Simulation summary

## SrRhZn (space group P4/nmm)
r2SCAN meta-GGA results
density of states within about 0.2 eV of the Fermi energy: 0.482 states/eV per atom
direction-averaged Drude plasma frequency: 4.261 eV
intraband plasma energy for polarisation parallel to the basal plane: 4.940 eV
Drude plasma frequency for light polarized along c: 2.381 eV
(ρλ)_avg over directions: 15.84 10⁻¹⁶ Ω m²
ρ_0λ within the basal plane: 12.25 10⁻¹⁶ Ω m²

## SnGeAs₂ (space group I-42d), on the lattice of ZnGeAs2
r2SCAN meta-GGA results
density of states within about 0.2 eV of the Fermi energy: 0.749 states/eV per atom

## Ti2CoP (space group Amm2)
HISS results
density of states within about 0.2 eV of the Fermi energy: 0.661 states/eV per atom
Fermi velocity averaged over the Fermi surface: 2.754 10⁵ m/s

## Mo₂Ni (space group I4/mcm), on the lattice of Ta2Ni
HSE06 hybrid DFT results
density of states within about 0.2 eV of the Fermi energy: 0.635 states/eV per atom

## V₆Pd₂CuAu (space group Amm2), -2% uniaxial strain along [001]
r2SCAN meta-GGA results
density of states within about 0.2 eV of the Fermi energy: 0.806 states/eV per atom
strain energy: 1.330 meV/atom
uniaxial stress (tension positive): -1.819 GPa

## V2MoAl (space group P42/mmc)
HSEsol results
density of states within about 0.2 eV of the Fermi energy: 0.666 states/eV per atom

## AuO (space group P4₂/mmc)
BLYP results
density of states within about 0.2 eV of the Fermi energy: 0.405 states/eV per atom
Fermi velocity averaged over the Fermi surface: 3.921 10⁵ m/s

## fluorite-type PtGa2 (space group Fm-3m)
HSE06 hybrid DFT results
density of states within about 0.2 eV of the Fermi energy: 0.318 states/eV per atom
Fermi velocity averaged over the Fermi surface: 12.78 10⁵ m/s

## FePbF₆ (space group Fm-3m)
HSE06 hybrid DFT results
density of states within about 0.2 eV of the Fermi energy: 0.025 states/eV per atom
spin polarization near E_F: -72.73 %
largest local spin magnetic moment μ_spin: 4.242 μB

## Ni3Zn (space group P4/mmm)
HSE06 hybrid DFT results
density of states within about 0.2 eV of the Fermi energy: 0.319 states/eV per atom
spin polarization near E_F: -31.75 %
largest local spin magnetic moment μ_spin: 1.115 μB

## WPtAgAl (space group F-43m)
GGA-PBEsol results
density of states within about 0.2 eV of the Fermi energy: 1.226 states/eV per atom
Fermi velocity averaged over the Fermi surface: 1.878 10⁵ m/s
isotropic shear modulus μ (Hill approximation): 49.04 GPa
isotropic Young's modulus in the Voigt–Reuss–Hill (VRH) scheme: 136.3 GPa
C11: 236.7 GPa
C12: 190.0 GPa

## In₃AsSb₂ (space group P3m1)
DFT-LDA results
density of states within about 0.2 eV of the Fermi energy: 0.046 states/eV per atom